Computed values

Formula, Space group, Theory, Lower wavelength bound of a waveguide's anomalous-dispersion regime [nm]
ThSiO4, I41/a, "MPB, on r²SCAN with the gap of HSE06", 520
Ca6N3IBr2, P-3m1, "MPB, on r²SCAN with the gap of HSE06", 760
barium tetraborate, Pmn2₁, "MPB, on r²SCAN with the gap of HSE06", 463
LiBe₂InTe₄, I-4, "MPB, on r²SCAN+rVV10 with the gap of HSE06", 846